Computed values

Crystal, Space group, Functional, Shear modulus [GPa], Young's modulus [GPa]
intermetallic Sc₁₁Rh₄In₉, "Cmmm, orthorhombic", r2SCAN+rVV10, 48, 121
Bi5Fe2O12, C2/m, r2SCAN+U, 47, 126
intermetallic Pd₄Au₃, "R3̄m, rhombohedral", GGA-PBEsol, 41, 114
TiVB3, Cmcm, r2SCAN meta-GGA, 257, 586